First-principles data

* H at the Σ5 CSL twist boundary on the (001) plane of fcc Ir, interstitial occupancy, solute areal density of 1.35×10¹⁴ cm⁻²: PBEsol + Landauer transport (remark: the same calculation in r2SCAN missed its lab check on pure metals' clean boundaries; may not be converged) ΔRA relative to the clean boundary 0.012 fΩ m², RA product 0.613 fΩ m², average reflection probability R 55.6 %, G/A (Landauer) 0.9068 ×10¹⁵ S/m²